Computed values

1. In2Ga3AlP2As4 (P1): SCAN+rVV10 Ga5AlP2As4–In5AlP2As4 mixing energy (R3 endmembers as reference) 11.90 meV atom⁻¹
2. In4GaAlP2As4 (P1): SCAN+rVV10 Ga5AlP2As4–In5AlP2As4 mixing energy (R3 endmembers as reference) 7.828 meV atom⁻¹
3. In3Ga2AlP2As4 (P1): SCAN+rVV10 Ga5AlP2As4–In5AlP2As4 mixing energy (R3 endmembers as reference) 8.826 meV atom⁻¹